Computed values

Calculations on I-42m V3S(110) on I-42d ZnSiAs2(110) with r²SCAN+rVV10 with HSE06 band edges (remark: this method failed a lab check: a barrier's change between two metals on one substrate) yield a Schottky barrier to the conduction band of 1.12 eV and a Schottky barrier to the valence band of 0.577 eV.